DFT results

Within HSE06, the Ce(Hf) defect in hafnium dioxide (HfO2) in Pca21 (remark: not checked against measurements) is found to have a ZPL for capture of a valence-band hole (initial charge state -1) of 3.54 eV, a Franck-Condon shift d_FC for capture of a hole by a center of charge -1 of 1.00 eV, a mean phonon energy E_ph for capture of a hole by the -1 charge state of 75 meV, a Huang–Rhys factor S (lower bound, hole capture, q = -1) of 13.4, a crossing-point barrier for nonradiative multiphonon hole capture by the center in charge state -1 of 1.61 eV and a peak emission energy E_em for hole capture at charge -1 (if radiative) of 2.54 eV.
A C atom (bonded to 3 H and Si; one of 3 alike) of intact adsorbed SiMe3Cl on amorphous Al2O3 with 7.2 F per nm² (coverage 0.90 per nm²) was studied in HSE06 ΔSCF on r²SCAN+rVV10 geometries (remark: its lab check passed, but had no case like this; one small patch, and a learned potential made the glass; the surface is metastable, as it has a lower form), where its C 1s binding energy (referenced to the vacuum level of the adsorbate-free surface, calibrated to one measured line) equals 290.36 eV.
Within r²SCAN+rVV10//rev-vdW-DF2, the bond scission of adsorbed CH3C(CH)OH that gives CH2C(CH)OH* and H* on ruthenium (10-11) (remark: not checked against measurements) is found to have a ΔE of reaction with adsorbates at infinite separation of -0.50 eV.
Within transition-state theory on r²SCAN+rVV10, the reaction Ru(PhEt)(Et-chd) → Ru(PhEt)* + Et-chd (Ru(PhEt)(Et-chd) = (1-ethyl-1,4-cyclohexadiene)(ethylbenzene)ruthenium) at a full inhibitor layer of (dimethylamino)trimethylsilane (bound by SiMe3(NMe2) + H* → SiC3H9* + C2H7N; 0.7 per nm²) on SiOCH, modeled as methylated amorphous SiO2 with 2.8 Si-CH3 and 1.4 OH per nm² (A = 1.45 nm², P = 10 Pa) (remark: not checked against measurements; crowded by its periodic images; no saddle was found; one patch of a glass that a learned potential made; the products lie above the transition state; the slab may have a lower form; with estimated vibrations) is found to have a log10(net TOF / s⁻¹) at 150 °C, without competing reactions of -38.2, a log10(net TOF / s⁻¹) at 250 °C, without competing reactions of -30.9 and a log10(net TOF / s⁻¹) at 350 °C, without competing reactions of -25.9.
Within r²SCAN, a Ga atom (bonded to 4 O; 3.37 Å from the defect) at interstitial H (charge -1; as H on metal; nearest metals In at 1.8 Å, In at 2.8 Å, Zn at 3.1 Å, Ga at 3.1 Å and Zn at 3.3 Å) in amorphous InGaZnO4 (cooled at 270 K/ps) (remark: not checked against measurements; a learned potential made the glass; usually not the lowest form at this charge; without the cell's charged background, about 0.2 eV higher per unit of positive charge; with the core hole its sign may differ) is found to have an initial-state Ga 1s core-level binding energy shift relative to the Ga average in the defect-free film of -0.02 eV and an initial-state Ga 1s core-level binding energy shift relative to the same atom in the defect-free structure of -0.01 eV.
LuRhIn in Pnma (r2SCAN-optimized geometry with lattice parameters b < a < c) was studied in HSE06 + Boltzmann transport with a constant mean free path (remark: the same calculation in r2SCAN missed its lab check; so anisotropic that a polycrystal's value can lie far from the mean), where its Hall carrier density at 295 K from the absolute value of the average Hall coefficient equals 1.87 ×10²² cm⁻³ and its μ_H/λ at 295 K (mean free path λ in nm) equals 1.89 cm²/Vs.
Within rev-vdW-DF2, CH2CO adsorbed on Ir(111) with an Zn precoverage of 15.5 nm⁻² (A = 1.03 nm²) is found to have a q_ads (Bader) of -0.84 e, a work function shift upon adsorption of 0.07 eV and a highest unscaled harmonic adsorbate frequency ω_max of 3082 cm^-1.
SiClCH2CHCH2(ads) → SiCH2CHCH2(ads) + Cl(ads) on CoSi(100) with mixed Co/Si termination was studied in harmonic transition-state theory on rev-vdW-DF2 (remark: this method missed its lab check on barriers; close to its periodic image, so may depend on the cell's size), where its log10(k_1/s⁻¹), forward step, T = 200 °C equals 8.9, its log10(k_1/s⁻¹), forward step, T = 300 °C equals 9.6, its log10(k_1/s⁻¹), forward step, T = 400 °C equals 10.1 and its log10 of the reverse rate constant in s⁻¹ at 300 °C, per site at unit coverages equals 11.8.
Within DLPNO-CCSD(T)/CBS//B3LYP-D4 plus ωB97M-V/SMD solvation, the process H2O2 + SiH2(SiH3)2 → H2O + SiH(OH)(SiH3)2 in the aqueous phase (non-ionized species at 1 mol·L⁻¹ in pure water, solvent not modeled explicitly) (remark: checked against only a few measurements) is found to have a Gibbs free energy change for the reaction at 25 °C of -409.6 kJ/mol.
gaseous SiPh(OMe)3 (name: trimethoxy(phenyl)silane) was studied in PBE0-D3(BJ)//ωB97X-D3(BJ) (remark: not checked against measurements), where its vertical IP equals 8.99 eV and its adiabatic IE equals 8.61 eV.
The Co(Zn) defect in zinc(II) oxide (ZnO) (charge +1, spin 2, about Cs symmetry, nucleus: O with 1 Co at 1.89 Å and 3 Zn at 2.02 to 2.03 Å, 1.89 Å from the atom with the most spin, mean of 3 alike) was studied in DD-PBE0 on HSE06 geometries, where its isotropic hyperfine interaction with the oxygen-17 nucleus equals -14.6 MHz, its oxygen-17 anisotropic hyperfine constant b, defined by A∥ = a + 2b equals -3.71 MHz and its ∫(ρ↑ − ρ↓) dV over the atom's Voronoi cell equals 0.189 electrons.
CH3C(O)CHO adsorbed on Cu(111) was studied in detailed balance with unit sticking on optB88-vdW//rev-vdW-DF2 (remark: the same calculation in rev-vdW-DF2 missed its lab check on binding energies), where its log10 of the desorption rate constant in s⁻¹ at 200 °C equals 6.9, its log10 of the desorption rate constant in s⁻¹ at 300 °C equals 8.9 and its log10 of the desorption rate constant in s⁻¹ at 400 °C equals 10.3.